Calculated properties

Formula, Space group, System, Functional, Remark, Result
surface reaction Co(CH3CH(CH2)NC(CH3)NCH(CH3)CH3)_ads → Co_ads + CH3CH(CH2)NC(CH3)NCH(CH3)CH3_ads on Co(0001), -, -, optB88-vdW//rev-vdW-DF2, the same calculation in rev-vdW-DF2 missed its lab check, energy barrier for the surface reaction from the adsorbed initial state 1.00 eV
bare TiN(100) against amorphous SiO2 terminated by 4.1 OH per nm², -, "initial uptake of RuO4 after the inhibitor pivalic acid (100 Pa; a full layer wherever it stays), 10 Pa precursor partial pressure", transition-state theory on optB88-vdW//r²SCAN+rVV10 (no better than guessing on published processes), "r2SCAN+rVV10 missed its lab check on sticking probabilities; first steps on ideal surfaces, not a film's selectivity; one patch of a glass that a learned potential made; the limits are for a further step that takes 1 s or no time; the slab has a lower form; this approach missed its lab check on selectivity; uptake on TiN(100) is rough", "lower limit of log10(uptake rate on TiN(100) / uptake rate on SiO2) at 150 °C -0.8; log10 of the TiN(100)/SiO2 uptake rate ratio, upper limit, at 150 °C 22.2"
amorphous InGaZnO4 quenched at 3 K/ps, -, "O atom (neighbours Zn at 2.08 Å (which has 4 O), Ga at 2.13 Å (4 O), In at 2.16 Å (6 O), In at 2.17 Å (5 O); 2.52 Å from the defect) at interstitial H (charge -1; as H on metal; nearest metals Ga at 1.6 Å, Zn at 1.8 Å, Zn at 2.5 Å, Ga at 2.6 Å and Zn at 2.7 Å)", LAK on r²SCAN geometries, such values missed their lab check; a learned potential made the glass; usually not the lowest form at this charge, oxygen-17 quadrupolar coupling C_Q 3.79 MHz; asymmetry ηQ of the quadrupole coupling tensor 0.87
cubic Sc2O3, "Ia-3, #206", "tungsten-on-scandium substitution, lattice site of multiplicity 8 and Wyckoff letter a, bonded to 6 O, bond lengths averaging 2.12 Å", DD-RSH-CAM, "spin-orbit coupling matters here, and is left out; less sure for a partly filled d or f shell; the host's gap may be too wide", ε(3+/2+) − Ev 3.30 eV; Ec − ε(3+/2+) 3.97 eV; ε(2+/+) − Ev 4.11 eV; Ec − ε(2+/+) 3.17 eV; ε(+/0) − Ev 4.72 eV; Ec − ε(+/0) 2.55 eV